- Rh3Si [I4/mcm, No. 140]: DFT-r2SCAN (remark: doubtful: it includes the strain energy of another functional's geometry) E_form -0.51 eV atom⁻¹
- RbNaOsO4 [I-4]: DFT-r2SCAN static εr 4.5